DFT results

Within DFT-r2SCAN, near-interface C_O in an a-Al2O3/a-InGa3Zn2O8 stack (5.9 Å into the a-InGa3Zn2O8 from interface 1) (remark: one site in one model; shallow levels aren't counted; includes a wider rearrangement of the stack) is found to have a stable charge across the gap of amorphous InGa3Zn2O8 of 6 e.